compound	space group	case	method	remark	result
Cr3N2	-	(0001) thin film, thickness ≈ 7 Å, P substituted for the outermost N	HSE03	-	N(E) within ~0.2 eV of EF 0.958 states/eV per atom
MnAu3	-	(100) thin film, thickness ≈ 8 Å, Ag substituted for the outermost Au	PBEsol	-	net magnetization 1.1 Bohr magnetons per atom
trigonal SnPbGeBr6	P312, no. 149	-	LDA	-	hole conductivity effective mass (directional harmonic mean) 0.693 m_e; Pb2GeBr6–Sn2GeBr6 mixing energy (P-31m endmembers as reference) 0.158 meV per atom
CsLaTe2	P63/mmc	neutral Cs vacancy, 32-atom cell, from the pure elements	SevenNet-0 (machine-learned potential)	-	formation energy 2.0 eV
trigonal La3Bi2Te(11-20) surface	P-3m1, no. 164	9.2 Å thin film	PBEsol	-	WF 3.3 eV
monoclinic Hg3SSe2(010) surface	Cc, no. 9	19.3 Å thin film	BEEF-vdW	-	IP 5.6 eV
cubic TiNb3Co8Al4	Pm-3m, no. 221	-	MACE-MPA-0 (machine-learned potential)	-	bulk modulus K 210 GPa
monoclinic ordered CsPbI1.75Cl1.25	Pm, no. 6	-	AM05	doubtful: it includes the strain energy of another functional's geometry	E_f -1.2 eV atom⁻¹